DFT results

[DFT (PBEsol)] Ti5In4 (space group I4/mmm): V/N = 19 Å³ per atom
[DFT (PBEsol)] Ta5Co (space group Cmmm): V/N = 16 Å³ per atom